Computed values

With DFT (LDA), we obtain for a (001) film of ScGe (≈10 Å thick, Sc → Lu substitution at the outermost Sc sites) a DOS near E_F (about ±0.2 eV) of 0.681 states/eV per atom.
With DFT (LDA), we obtain for the (11-20) facet of CdPb2STe2 (P-3m1) (d_slab = 10.8 Å) (remark: doubtful: it includes the strain energy of another functional's geometry) a surface formation energy of 0.4 J/m2.
Calculations on the neutral O vacancy (V_O) (site 1 of 4) in SnGeSi2O8 (P2) (cell size N_atoms = 24) with DFT-HSE06 yield a calculated width of the largest electronic gap close to E_F of 3.705 eV and a calculated gap between the highest occupied and lowest unoccupied levels of 3.705 eV.
Calculations on the (010) facet of RuTiSi (Pnma) (d_slab = 5.9 Å) with DFT-HSE06 yield an electron work function of 4.6 eV.
Calculations on the neutral Zr vacancy (V_Zr) (7-fold site) in Pb3Zr5Sb (P63/mcm) (36 atoms per supercell, pure elements as reference) with rev-vdW-DF2 (remark: doubtful: it includes the strain energy of another functional's geometry) yield a ΔE_f of 1.5 eV.
With DFT-PBEsol, we obtain for Cu2YMg4 (R-3m) a DOS near E_F (about ±0.2 eV) of 0.328 states/eV per atom, an isotropic shear modulus μ (Hill approximation) of 29.59 GPa, a Young's modulus (Voigt–Reuss–Hill average) of 75.46 GPa, a second-order elastic constant C11 of 99.87 GPa, a second-order elastic constant C12 of 21.53 GPa and a second-order elastic constant C13 of 38.58 GPa.
With SG4, we obtain for a Ba substitutional on Ca (Ba_Ca) in Pd6HfCa (P4/mmm) (sublattice concentration 1/4) a DOS near E_F (about ±0.4 eV) of 0.577 states/eV per atom.
With optPBE-vdW, we obtain for AlNi3YB (P6/mmm) a DOS near E_F (about ±0.4 eV) of 0.615 states/eV per atom.
Calculations on the (10-10) facet of Zn4Sc3Si2 (P-62m) (d_slab = 5.6 Å) with r2SCAN+D3(BJ)-ATM yield a surface formation energy of 1.9 J/m2.
Calculations on the (010) surface of AgSn2Se3 (Immm) (11.4 Å film) with DFT-r2SCAN yield a surface formation energy of 0.2 J/m2.
With MACE-MPA-0 (machine-learned potential), we obtain for the (100) facet of BiCuBa (I41md) (d_slab = 9.4 Å) a surface formation energy of 0.6 J/m2.
Calculations on a neutral N vacancy (site 2 of 2) in Sc3Hf2ZrN6 (C2/m) (36-atom cell, from the pure elements) with DFT-r2SCAN yield a ΔE_f of 4.2 eV.